First-principles data

crystal	symmetry	functional	remark	result
Ra4CuAsS3	P-3m1, #164	r2SCAN	-	magnetic moment per atom 0.00 μ_B/atom
defect chalcopyrite CdAl2Te4	-	a search for surface states (r²SCAN+rVV10)	may differ on a face or cut of like energy	calculated extension of empty surface states into the gap from the conduction band edge 0.00 eV; calculated extent of occupied surface states into the band gap 0.66 eV; calculated part of the energy gap E_g taken up by surface states 0.66 eV